Compound, Case, Method, Result
third transition state in the aqueous cleavage of the Si-Si bond of Si(OH)3-SiH2PH2 (a cluster model of phosphorus-doped silicon) by HF, "3 further explicit waters, etchant at 1 mol/L, associative path; at this point: H transfer", B3LYP-D4/C-PCM, Si–Si_LG distance (LG: leaving group) 4.014 angstrom; imag. freq. (abs. value) 452 cm⁻¹
third transition state in the aqueous cleavage of the Si-Si bond of Si(SiH3)2F-SiH3 (a cluster model of silicon) by water (helped by NH3), "3 further explicit waters, etchant at 1 mol/L, associative path; at this point: H transfer", B3LYP-D4/C-PCM, Si–Si_LG distance (LG: leaving group) 3.976 angstrom; imag. freq. (abs. value) 887 cm⁻¹
"second transition state in the aqueous cleavage of the Si-Si bond of SiH(OH)-Si on an edge of a ten-atom cage cut from silicon and capped with H, as on a (100) face (a cluster model of silicon) by water (helped by NH3)", "3 further explicit waters, etchant at 1 mol/L, direct path with no adduct; at this point: H transfer", B3LYP-D4/C-PCM, Si–Si_LG distance (LG: leaving group) 4.162 angstrom; imag. freq. (abs. value) 1532 cm⁻¹
second transition state in the aqueous oxidation of the Si-Si bond of SiF3-Si(SiH3)2GeH3 (a cluster model of SiGe) by peracetic acid, "3 further explicit waters, etchant at 1 mol/L, multistep oxidation; at this point: Si-O forms, Si-Si breaks, O-O breaks and H transfer", B3LYP-D4/C-PCM, Si–Si_LG distance (LG: leaving group) 2.419 angstrom; imag. freq. (abs. value) 417 cm⁻¹
second transition state in the aqueous oxidation of the Si-Si bond of SiH3-SiH3 (a cluster model of silicon) by H2O2, "2 further explicit waters, etchant at 1 mol/L, multistep oxidation; at this point: Si-O forms, Si-Si breaks and O-O breaks", B3LYP-D4/C-PCM, Si–Si_LG distance (LG: leaving group) 2.404 angstrom; imag. freq. (abs. value) 300 cm⁻¹; d(Si–O) of the forming bond 2.688 angstrom; ∠(incoming group···central atom–leaving group) 43 °
second intermediate of Si–Si bond scission in Si(SiH3)(OH)2–SiH3 (Si cluster model) by aqueous F⁻, "6 further explicit waters, etchant at 1 mol/L, associative path; at this point: with the bond broken and a new group on the center", B3LYP-D4/C-PCM, Si–Si_LG distance (LG: leaving group) 4.187 angstrom; interatomic distance between Si and F in the new bond 1.644 angstrom; angle subtended at the central atom by the added group and the leaving group 86 °
second transition state in the aqueous cleavage of the Si-Si bond of SiHF2-SiH3 (a cluster model of silicon) by NH2O⁻, "3 further explicit waters, etchant at 1 mol/L, associative path; at this point: Si-O forms", B3LYP-D4/C-PCM, Si–Si_LG distance (LG: leaving group) 2.379 angstrom; imag. freq. (abs. value) 56 cm⁻¹; d(Si–O) of the forming bond 2.268 angstrom; ∠(incoming group···central atom–leaving group) 89 °
intermediate in the aqueous cleavage of the Si-Si bond of SiF3-SiH2OH (a cluster model of silicon) by HF, "3 further explicit waters, etchant at 1 mol/L, associative path; at this point: adduct", B3LYP-D4/C-PCM, Si–Si_LG distance (LG: leaving group) 2.384 angstrom; interatomic distance between Si and O in the new bond 2.066 angstrom; angle subtended at the central atom by the added group and the leaving group 90 °